DFT results

Formula; System; Functional; Remark; net Co atom uptake per ALD cycle at 200 °C [atoms/nm²]; net Si atom uptake per ALD cycle at 200 °C [atoms/nm²]
CoSi₂ film grown by thermal ALD from successive Co₂(CO)₈, SiCl₄ and H₂ exposures, in that order, on Si-terminated CoSi₂(111); doses: 10 Pa for 2 s then 100 Pa for 10 s then 100 Pa for 10 s, with 5 s purges; a mean-field microkinetic model on rev-vdW-DF2 (worse than guessing on published processes); "this model missed its lab check; growth from the precursor alone may be false; the model has no sink for the precursor's carbon, so any that stays limits growth; no growth of CoSi2, with solid SiO2 favoured; that may be false, as this functional puts deposition too far uphill"; 0.00; 0.00